We ran PBE0-D3(BJ)//ωB97X-D3(BJ) on gaseous ZnEt(nPr) (name: ethyl(propyl)zinc) and found that its vertical ionization energy is 8.34 eV. We ran r2SCAN meta-GGA on an O atom (bonded to 2 In and 1 Zn; to 3 In and 1 Zn without the defect; 3.21 Å from the defect) at an O vacancy (charge +2; the missing O was bonded to 3 In and 1 Zn; nearest metals In at 2.3 Å, Zn at 2.5 Å, In at 2.7 Å, In at 3.2 Å and In at 3.3 Å) in amorphous InZnO_x (In/Zn = 1/2) (remark: not checked against measurements; a learned potential made the glass; without the cell's charged background, about 0.2 eV higher per unit of positive charge; with the core hole its sign may differ) and found that its initial-state O 1s binding-energy shift (relative to its element's mean in the defect-free film) is -0.19 eV and its initial-state O 1s binding-energy shift (relative to the same atom without the defect) is -0.21 eV. We ran r2SCAN on r2SCAN+rVV10 geometries on a freestanding (001)-oriented tetragonal Hf₀.₅Zr₀.₅O₂ (P42/nmc) thin film with a thickness of 4 cation layers (indexed on a 3.6 × 3.6 × 5.2 Å cell, Hf and Zr in alternate planes, with 2 H2O taken up on each face per 26 Å² cell) (remark: not checked against measurements; it may have no barrier to the lower form; sensitive to the arrangement of H; only metastable) and found that its magnitude of the difference between its faces' vacuum levels is 0.57 eV. When monoclinic TaS₃ (r2SCAN structure, axes b < a < c) is calculated with HSE06 + Boltzmann transport with a constant relaxation time (remark: the same calculation in r2SCAN missed its lab check on Hall coefficients for a constant mean free path; without dispersion, so weakly bound layers or chains may lie too far apart; a component's sign depends on the scattering that is assumed; so anisotropic that a polycrystal's value can lie far from the mean; numerically unsure, as it hardly conducts in one direction), the ordinary weak-field Hall coefficient at 295 K (negative if electron-like) (averaged over directions) is -27.9 ×10⁻¹⁰ m³/C. We ran r2SCAN+rVV10 on a shorted capacitor of tetragonal (P4mm) BaTiO3 (001) between Ir(001) electrodes (16 cation planes thick, ending in TiO2 below and BaO above, fcc Ir strained to fit the film, abrupt single-domain model, at the bottom electrode) (remark: this method missed its lab check; carriers spilled into the film in r2SCAN+rVV10, so barriers and fields reflect a pinned band edge, not the interface; includes any change in the interface's bonding) and found that its change in the electron barrier on polarization switching (pointing away from the electrode minus toward it) is 0.67 eV, its change in the electron barrier on polarization switching (pointing away from the electrode minus toward it, scaled to a thick film) is 0.66 eV and its effective screening length is 0.085 Å. We ran DFT-LDA on tetragonal (P42/nmc) Hf0.5Zr0.5O2 with Ba on 3.12% of the cation sites and compensating vacancies on 1.56% of the O sites (stress-free, one quasi-random Zr16Hf15BaO63 cell) (remark: not checked against measurements; the tetragonal cell is distorted, and is tetragonal only on average) and found that its mean optical permittivity is 5.36. We ran rev-vdW-DF2 on the reaction Rh(cyclo[CH2CH2CHCHCH2CHCHCH])(acac)* → Rh(acac)* + cyclo[CH2CH2CHCHCH2CHCHCH]* on Rh(211) (acac: acetylacetonate) (remark: this method missed its lab check) and found that its activation barrier from the adsorbed reactant is 0.50 eV. We ran PBEsol ΔSCF on r2SCAN+rVV10 geometries on a C atom (bonded to O and Mo; one of 3 alike) of intact adsorbed Mo(CO)6 on clean Ir(111) (coverage 0.98 per nm²) (remark: not checked against measurements; at best metastable, as a reacted form is lower) and found that its core-level C 1s binding-energy shift (relative to C bonded to O and Mo in gaseous hexacarbonylmolybdenum, after adding the adsorbate-free surface's work function) is -2.08 eV.